DFT results

Li_Ga in GaInO4Zn (No. 160) was studied in DD-RSH-CAM, where its distance from the Li atom to its nearest neighbour, O (charge +2) equals 1.70 Å, its displacement of the Li atom from the lattice site (charge +2) equals 0.74 Å, its distance from the Li atom to its nearest neighbour, O (charge +1) equals 1.80 Å, its displacement of the Li atom from the lattice site (charge +1) equals 0.25 Å, its distance from the Li atom to its nearest neighbour, O (charge 0) equals 1.83 Å and its displacement of the Li atom from the lattice site (charge 0) equals 0.31 Å.